DD-r2SCAN run on baddeleyite-type hafnium oxide, sodium-for-hafnium substitution (Na(Hf)), total spin moment of 3 μB in the +2 charge state and 2 μB in the +1 charge state (remark: the spin is unsure; the same atoms are lower as another defect; such values missed their lab check) finished: vertical emission energy if radiative (electron capture at charge +2) = 4.25 eV